Calculated properties

Compound & Space group & Case & Method & Remark & Result \\
\hline
MgFe3C & R-3m & P atom occupying a C lattice site (PC), 1 in 7 & PBEsol & - & lattice parameter a 5.398 Å; unit-cell parameter c 6.616 Å; average nearest-neighbor distance at the 6-coordinate dopant site 2.087 Å; relative change in volume per atom 3.750 % \\
TaFeGe(11-20) surface & P6_3mc & 6.1 Å film & PBEsol & doubtful & total magnetic moment per atom 0.31 Bohr magnetons per atom \\
BaCaRh2Ge2 & P4mm & Sb atom occupying a Ge lattice site (SbGe) (site 2 of 2), 1 in 8 & HSE06 & - & ΔE_sub -0.01 eV \\
HfCuGeSi & P4/nmm & - & SevenNet-0 (machine-learned potential) & - & Voigt–Reuss–Hill shear modulus 43.09 GPa; Hill-averaged Young's modulus 115.3 GPa; C11 158.9 GPa; C12 108.5 GPa; C13 93.74 GPa; C33 161.2 GPa \\